According to SevenNet-l3i5 (machine-learned potential), ScVO2Cl2 in Pmm2, No. 25 (remark: doubtful: it includes the strain energy of another functional's geometry) has an alloy formation enthalpy from the Pmmn parent compounds ScOCl and VOCl of 2.442 meV atom⁻¹.
At the SevenNet-l3i5 (machine-learned potential) level, Sc3VO4Cl4 in Fmm2 (remark: doubtful: it includes the strain energy of another functional's geometry) shows an alloy formation enthalpy from the Pmmn parent compounds ScOCl and VOCl of 4.551 meV atom⁻¹.